Ba3 Ga2 N4 in Pnna, No. 52
functional: DFT (r2SCAN)
wavenumber ν̃ of the most intense IR line: 389 1/cm
IIR of the strongest band: 1821 km/mol
summed IR intensity ΣI_IR: 9617 km/mol
highest longitudinal-optic (LO) polar mode frequency: 611 1/cm

Ga1 O4 Ta1 in I41md, No. 109
functional: DFT (r2SCAN)
wavenumber ν̃ of the most intense IR line: 226 1/cm
IIR of the strongest band: 1811 km/mol
summed IR intensity ΣI_IR: 7605 km/mol
highest longitudinal-optic (LO) polar mode frequency: 824 1/cm